* inverse perovskite Sr₃GeO (space group Pnma), point defect V_Ge, in the growth limit that most favours this defect: r2SCAN+rVV10 with HSE06 band edges (remark: further charges may be stable) defect formation energy at mid-gap 1.05 eV
* podlesnoite (BaCa₂(CO₃)₂F₂), (100) face, terminated by a half layer of BaF₂, with CaO beneath: r²SCAN surface energy σ 0.8 J/m²
* ScTiSbO₆ (space group P-31c), (11-20) face, terminated by 2 O, with O beneath, from the bulk band edges: HSE06 E_vac − E_CBM 4.1 eV
* MgZn2Se3 (space group Cc), interstitial Zn: r2SCAN with HSE06 band edges (remark: further charges may be stable) E_ZPL (hole capture, initial charge 0) 1.90 eV, lattice relaxation energy for hole capture by the 0 charge state 0.40 eV, average phonon energy ⟨ħω⟩ for hole trapping at a defect of charge 0 25 meV, lower bound on the HR factor for hole capture at charge 0 16.1, classical barrier height Eb for nonradiative h⁺ capture at q = 0 1.40 eV, peak emission energy Eem for hole capture at charge 0 (if radiative) 1.50 eV
* caesium tetraiodomercurate (Cs₂HgI₄) (space group P2₁/m), (001) face, Cs-terminated, with I beneath: r2SCAN+rVV10 outward shift δz of outer Cs atoms with respect to mid-slab -0.24 Å
* double perovskite Ca₂FeSbO₆, (001) face, terminated by 2 O, with FeSb beneath, from the bulk band edges: HSE06 VBM depth below vacuum 7.0 eV
* La3AgGeS7 (space group P63), (11-20) surface, ending in half a plane of Ag2Ge2S2 over S, from the bulk band edges: HSE06 E_vac − E_CBM 3.3 eV
* TiV₂C (space group Cmcm), (001) face, V-terminated, with V beneath: r²SCAN electron work function 3.9 eV
* (Ga₀.₈₇₅Ag₀.₁₂₅)₂O₃ (space group C2/m), random alloy: r²SCAN average Ga–O nearest-neighbor distance 1.95 Å, average Ag–O nearest-neighbor distance 2.10 Å
* Tb₃Tl₅ (space group Cmcm), (110) face, Tl-terminated, with Tb beneath: r²SCAN mean of the two principal surface stresses (tension positive) 1.1 N/m
* aktashite (Cu₆Hg₃As₄S₁₂), point defect Ge_As, at (0, 0, 0.31), Wyckoff 3a: r2SCAN with HSE06 band edges (1-/0) CTL above the VBM 0.04 eV, (1-/0) CTL below the CBM 1.21 eV
* LaSb₃O₉ (space group Cmcm), (100) face, terminated by 2 O, with LaSb₃O₅ beneath: r²SCAN outward shift δz of outer O atoms with respect to mid-slab 0.04 Å
* TiO2 (space group I41/amd), Sr migration by the vacancy mechanism, anatase, on Ti's site, paired with a vacancy of Ti, charge -6: HSE06 (remark: The guest and the vacancy have formal charges of one sign, so they may repel, and be kept together only by the definition) Em along [1 0 0] 2.28 eV
* TaMoS₄ (space group Cm): r2SCAN+rVV10 Mo-projected spin moment magnitude from a calculation with spin-orbit coupling 0.26 Bohr magnetons
* beta-NaFeO2-type zinc germanium dinitride, point defect Cr_Zn, reservoirs: phases into which the host would decompose: r2SCAN with HSE06 band edges defect formation energy at mid-gap 1.32 eV
* Ti₅C₄O (space group R-3m), (10-11) face, Ti-terminated, with C, Ti, Ti, C and C beneath: r²SCAN electron work function 3.7 eV